First-principles data

* CaMgSe<sub>5</sub>Zn<sub>3</sub> (Imm2): r2SCAN conduction-band effective mass 0.18 m0
* InN<sub>5</sub>Sc<sub>4</sub> (I4/m): GAM conduction-band effective mass 0.55 m0
* Ga<sub>2</sub>Te<sub>5</sub> (C2/m): MGGAC conduction-band effective mass 0.41 m0
* BrCl<sub>3</sub>CsNa<sub>2</sub>Rb (Cm): PBEsol conduction-band effective mass 0.40 m0
* Ca<sub>2</sub>GeS<sub>4</sub>Sn (P2/m): GLLB-SC conduction-band effective mass 0.34 m0
* AgSe<sub>4</sub>Sr<sub>2</sub>Y (P2/m): r2SCAN conduction-band effective mass 0.46 m0
* B<sub>3</sub>GaN<sub>4</sub> (P-43m): LDA conduction-band effective mass 0.53 m0
* HfGeO4 (I41/amd): mBEEF conduction-band effective mass 0.48 m0
* LaScO2Te (I4mm): HSE06 conduction-band effective mass 1.39 m0
* Ba<sub>2</sub>H<sub>5</sub>Ir (I4mm): r2SCAN conduction-band effective mass 1.29 m0
* Nb<sub>2</sub>O<sub>8</sub>PbSr (C2/m): PBEsol conduction-band effective mass 2.83 m0
* Ba<sub>2</sub>F<sub>6</sub>Pb (Immm): LDA (VWN) conduction-band effective mass 0.94 m0
* Cd<sub>2</sub>HgMg<sub>3</sub>S<sub>6</sub> (C2/m): HLE17 conduction-band effective mass 0.30 m0
* Be<sub>4</sub>HgSe<sub>4</sub>Te (Imm2): r2SCAN conduction-band effective mass 0.28 m0
* AlGaSe<sub>3</sub> (Cc): HSE06 conduction-band effective mass 0.26 m0
* I<sub>6</sub>Mg<sub>2</sub>Pb (C2/m): optPBE-vdW conduction-band effective mass 0.58 m0